Computed values

UNi₂Ge₂ [I4/mmm], +1% biaxial strain in the (100) plane / HSE06 / electronic density of states near the Fermi level (within about 0.4 eV) 0.409 states/eV per atom / maximum spin magnetic moment on a single atom 2.095 Bohr magnetons
V₄Ru₈Ga₃Si [Pmmm] / rSCAN / electronic density of states near the Fermi level (within about 0.4 eV) 0.526 states/eV per atom
Fe₇Pd₉ [I4/mmm] / HSE06 (remark: not the ground state) / electronic density of states near the Fermi level (within about 0.4 eV) 0.201 states/eV per atom / spin polarization near the Fermi level 12.19 % / maximum spin magnetic moment on a single atom 3.647 Bohr magnetons
NbMoWReSe₈ [Pmm2], +0.75% biaxial strain in the (010) plane / r2SCAN / electronic density of states near the Fermi level (within about 0.4 eV) 0.391 states/eV per atom
Ti₃RuCoCu [I4/mmm], +0.75% biaxial strain in the (001) plane / PBEsol / electronic density of states near the Fermi level (within about 0.4 eV) 0.934 states/eV per atom / spin polarization near the Fermi level 10.26 % / maximum spin magnetic moment on a single atom 0.662 Bohr magnetons / strain energy 0.770 meV per atom / average of the two in-plane principal stresses (tension taken as positive) 1.508 GPa
ordered Ba₀.₅Sr₀.₅AgAs₀.₅Sb₀.₅ [Imm2] / r2SCAN / electronic density of states near the Fermi level (within about 0.4 eV) 0.051 states/eV per atom
Sc₃IrRhPb [I4/mmm], I4/mmm order with 100% unlike pairs / PBEsol / electronic density of states near the Fermi level (within about 0.4 eV) 0.567 states/eV per atom
PtCoNi₁₄ [Amm2] / HSE06 / electronic density of states near the Fermi level (within about 0.4 eV) 0.277 states/eV per atom / spin polarization near the Fermi level -18.11 % / maximum spin magnetic moment on a single atom 2.228 Bohr magnetons
LaCe2Fe3Ge9 [Fmm2], +0.5% biaxial strain in the (001) plane / r2SCAN / electronic density of states near the Fermi level (within about 0.4 eV) 1.155 states/eV per atom / strain energy 0.612 meV per atom / average of the two in-plane principal stresses (tension taken as positive) 0.991 GPa
Y₃P₂Bi [P3̄m1], at 1 GPa / WC / electronic density of states near the Fermi level (within about 0.4 eV) 0.254 states/eV per atom
NiNbGe₂ [P4/nmm], no spin / AM05 (remark: doubtful: the average over energy may be far from the value at the Fermi level itself, and can even change the other way) / electronic density of states near the Fermi level (within about 0.4 eV) 0.613 states/eV per atom
ordered MoReS₁.₅Te₂.₅ [P3m1], at 1.5 GPa / r2SCAN / electronic density of states near the Fermi level (within about 0.4 eV) 0.369 states/eV per atom / spin polarization near the Fermi level 23.98 % / maximum spin magnetic moment on a single atom 0.679 Bohr magnetons
Ru₂Ir₉Co [P4/mmm] / LDA (VWN) / electronic density of states near the Fermi level (within about 0.4 eV) 0.989 states/eV per atom / spin polarization near the Fermi level -0.20 %
SnGe4C7 [P3m1] / optB86b-vdW / electronic density of states near the Fermi level (within about 0.4 eV) 0.173 states/eV per atom
Ni₆CuAgGa₄ [I4/mmm], +1% biaxial strain in the (100) plane / r2SCAN / electronic density of states near the Fermi level (within about 0.4 eV) 0.482 states/eV per atom / strain energy 2.045 meV per atom / average of the two in-plane principal stresses (tension taken as positive) 2.615 GPa
Fe8Au [Immm], no spin / MS-PBEl (remark: doubtful: the cells may differ in a second way, such as a distortion that only some of them made, so their differences needn't come from the stated change) / electronic density of states near the Fermi level (within about 0.4 eV) 1.481 states/eV per atom
Sc₃TiP₂ [P6₃/mmc], at 6 GPa / PBEsol / electronic density of states near the Fermi level (within about 0.4 eV) 0.790 states/eV per atom
La2PdPtGa4Al8 [I4/mmm] / AM05 / electronic density of states near the Fermi level (within about 0.4 eV) 0.225 states/eV per atom
Bi9Se4S2 [P-1] / r²SCAN+rVV10 / electronic density of states near the Fermi level (within about 0.4 eV) 0.368 states/eV per atom
Hf₄NbMoN₆ [Amm2] / PBEsol / electronic density of states near the Fermi level (within about 0.4 eV) 0.335 states/eV per atom / Hill-averaged shear modulus GH 169.4 GPa / Young's modulus (Voigt–Reuss–Hill average) 427.0 GPa / Poisson's ratio (Voigt–Reuss–Hill average) 0.261 / longitudinal sound velocity vl (polycrystalline) 6.478 km/s / transverse elastic wave velocity in the polycrystal 3.687 km/s
Ti10TaNb [C2/m], +2.4% biaxial strain in the (001) plane / r2SCAN / electronic density of states near the Fermi level (within about 0.4 eV) 1.507 states/eV per atom / strain energy 2.871 meV per atom / average of the two in-plane principal stresses (tension taken as positive) 1.306 GPa
VPd₅Te [P4/mmm] / r2SCAN / electronic density of states near the Fermi level (within about 0.4 eV) 0.715 states/eV per atom / maximum spin magnetic moment on a single atom 1.952 Bohr magnetons
Mn3B [Pnma], on the lattice of Mn3C / SCAN / electronic density of states near the Fermi level (within about 0.4 eV) 1.022 states/eV per atom
Ba2MnNiAs2N [P1], spins parallel / PBEsol / electronic density of states near the Fermi level (within about 0.4 eV) 0.494 states/eV per atom / spin polarization near the Fermi level 8.18 % / maximum spin magnetic moment on a single atom 1.246 Bohr magnetons
Au₃AgBi₂In₂ [Pmmm] / PBEsol / electronic density of states near the Fermi level (within about 0.4 eV) 0.404 states/eV per atom
Pu₃Al [P4mm], +3.6% biaxial strain in the (001) plane / PBEsol / electronic density of states near the Fermi level (within about 0.4 eV) 2.638 states/eV per atom / maximum spin magnetic moment on a single atom 3.726 Bohr magnetons / strain energy 13.87 meV per atom / average of the two in-plane principal stresses (tension taken as positive) 2.797 GPa
ordered EuRhAl₄Si₀.₅Ge₁.₅ [I4mm] / SOGGA / electronic density of states near the Fermi level (within about 0.4 eV) 0.656 states/eV per atom / spin polarization near the Fermi level 64.50 % / maximum spin magnetic moment on a single atom 6.508 Bohr magnetons
Y₅Ti₃N₈ [R3̄m] / N12 / electronic density of states near the Fermi level (within about 0.4 eV) 0.281 states/eV per atom
Sc₂Ni₉Ga [P4/mmm], -1.2% biaxial strain in the (001) plane / r2SCAN / electronic density of states near the Fermi level (within about 0.4 eV) 0.613 states/eV per atom / spin polarization near the Fermi level -53.97 % / maximum spin magnetic moment on a single atom 0.407 Bohr magnetons
Zr₆GeBi₂ [P6̄] / PBEsol / electronic density of states near the Fermi level (within about 0.4 eV) 0.746 states/eV per atom / energy per atom referenced to the P6̄2m-ordered phase with 50% unlike pairs 95.44 meV per atom
BaPdAgBiSb [Pma2], at 1.5 GPa / r2SCAN / electronic density of states near the Fermi level (within about 0.4 eV) 0.384 states/eV per atom
ordered Si₁.₅Sn₀.₅C [P3m1], -0.75% biaxial strain in the (0001) plane / LDA / electronic density of states near the Fermi level (within about 0.4 eV) 0.143 states/eV per atom